Calculated properties

* C11H20PPd (P-1): r²SCAN+rVV10 energy spacing of the two uppermost valence bands 0.36 eV
* C11H8Cl4N3ORe (No. 2): r²SCAN+rVV10 energy spacing of the two uppermost valence bands 0.00 eV
* bismuth magnesium titanium oxide Bi2MgTiO6 (No. 14): r2SCAN meta-GGA energy spacing of the two uppermost valence bands 0.00 eV
* sodium actinium titanium oxide NaAcTiO4 (No. 129): r2SCAN meta-GGA energy spacing of the two uppermost valence bands 0.00 eV